trigonal MnHgSeTe (space group P3m1, #156), (11$\bar{2}$0)-oriented surface, 8.8 Å thick film
functional: LDA
remark: not the ground state
maximum atom-resolved spin moment: 4.737 Bohr magnetons

trigonal Ga$_{4}$Al$_{4}$P$_{7}$As (space group P3m1, #156), neutral aluminum monovacancy (site 2 of 4), 48-atom supercell
functional: PBEsol+D3(BJ)
maximum atom-resolved spin moment: 0.493 Bohr magnetons

Ge$_{2}$CrMoTe$_{6}$, 2D form
functional: MS2
maximum atom-resolved spin moment: 2.869 Bohr magnetons

trigonal InGa$_{3}$Al$_{2}$N$_{6}$ (space group P3m1, #156), neutral nitrogen monovacancy (site 4 of 6), 36-atom supercell
functional: GGA-PBEsol
maximum atom-resolved spin moment: 0.048 Bohr magnetons